formula & space group & system & theory & defect PL peak position [eV] & classical energy barrier to non-radiative capture at the defect [eV] \\
\hline
rutile tin dioxide & P4₂/mnm & substitutional vanadium impurity at the Sn site & r²SCAN, against HSE06's band edges & 0.96 & 0.34 \\
ordered PbZr₀.₆Ti₀.₄O₃ & Cm & substitutional C impurity at the O site (C_O) & r²SCAN, against HSE06's band edges & 1.30 & 0.54 \\
lead zirconate (PbZrO₃) & Pbam & substitutional Ge impurity at the O site (Ge_O) & r²SCAN, against HSE06's band edges & 1.92 & 1.30 \\
massicot (lead(II) oxide) & - & substitutional N impurity at the O site (N_O) & r²SCAN+rVV10, against HSE06's band edges & 1.41 & 1.16 \\
lithium oxide (Li₂O) & Pnma & substitutional As impurity at the O site (As_O) & r²SCAN, against HSE06's band edges & 3.43 & 2.77 \\